CaSrSi (Pnma) | r2SCAN+rVV10 | total magnetic moment per atom 0.0 Bohr magnetons per atom
PaPtSi (P3m1) | DFT-r2SCAN | ΔHf -1.1 eV per atom
Ba2Nb5O8 (P4/mmm) | DFT-r2SCAN | crystallographic density Dx 6.82 g/cm3 | energy above the convex hull of competing phases 95 meV/atom | cohesive energy per atom 6.53 eV per atom | total DOS at the Fermi energy 0.27 per eV per atom
V2H (I-42d) | DFT-r2SCAN | crystallographic density Dx 5.89 g/cm3 | energy above the convex hull of competing phases 23 meV/atom | cohesive energy per atom 4.06 eV per atom | total DOS at the Fermi energy 0.77 per eV per atom